DFT results

When TbRbS2 [R-3m] is calculated with HSE06 (remark: 4f levels left out), the computed energy band gap is 3.10 eV.

When Y3Yb2P4 [R-3m] is calculated with r²SCAN, the computed energy band gap is 0.00 eV.

When OsRuTiGe [P4/nmm] is calculated with r²SCAN, the computed energy band gap is 0.00 eV.

We ran r²SCAN on NaTcO5P [Pna2_1] and found that its computed energy band gap is 1.64 eV.